Simulation summary

LDA predicts that a cadmium-on-thallium substitution in TlIn (space group R-3m, rhombohedral) (12.5% Cd) has a DOS near EF (about ±0.4 eV) of 0.407 states/eV per atom.
GGA-PBE gives the (11-20) facet of CoNiSi4 (space group R-3m, rhombohedral) (5.7 Å film) a DOS near EF (about ±0.2 eV) of 0.579 states/eV per atom.
WC gives Ga2BAl3As6 (space group P31m, trigonal) an electron effective mass m* of 0.08 m_e.
GGA-PBEsol predicts that N substituting for C (next to 2 B and 1 C) in LiB3C3 (space group Amm2) (1 in 12) has a DOS near EF (about ±0.4 eV) of 0.314 states/eV per atom.
PBE+D3(BJ) gives Br substituting for Se (next to 3 Ga) in InGaSe2 (space group R3m) (under +2% of biaxial strain in the (0001) plane (on the ordered crystal's own axes), 1 in 14) a calculated E_LUMO − E_HOMO of 0.000 eV.
WC gives ScTi3N4 (space group Cmmm, orthorhombic) a DOS near EF (about ±0.4 eV) of 0.369 states/eV per atom.
GGA-PBEsol gives the (110) facet of beta-cristobalite SiO2 (space group I-42d, tetragonal) (5.3 Å film) a specific surface energy of 1.2 J/m^2. When SiO2 (amorphous) is measured, the mean surface energy is 0.259 J/m² (296 K, surface enthalpy, dried precipitated silica gel, heat of solution calorimetry).
r2SCAN+rVV10 gives the (010) facet of TaNb2CN2 (space group Immm, orthorhombic) (8.8 Å film) a DOS near EF (about ±0.2 eV) of 0.436 states/eV per atom.